First-principles data

DFT (r2SCAN) run on rhombohedral Ni3RhSe6 in R3, no. 146 finished: ΔHf = -0.35 eV/atom
DFT (r2SCAN) run on tetragonal Ca2Zn4GaGe3 in P-4m2, no. 115 finished: ΔHf = -0.40 eV/atom
DFT (r2SCAN) run on rhombohedral Li6TeO6 in R-3, no. 148 finished: ΔHf = -1.96 eV/atom
DFT (r2SCAN) run on tetragonal HfTiMoZn in P4mm, no. 99 finished: ΔHf = -0.19 eV/atom
DFT (r2SCAN) run on orthorhombic SrPdAg2In in Imm2, no. 44 finished: ΔHf = -0.37 eV/atom
r2SCAN+rVV10 run on monoclinic K3Ac2BiSe6 in C2/m, no. 12 finished: ΔHf = -1.70 eV/atom
DFT (r2SCAN) run on tetragonal InGa2Sn2 in P4/mbm, no. 127 finished: ΔHf = 0.17 eV/atom
DFT (r2SCAN) run on monoclinic Mg8IrAu2 in C2/m, no. 12 finished: ΔHf = -0.40 eV/atom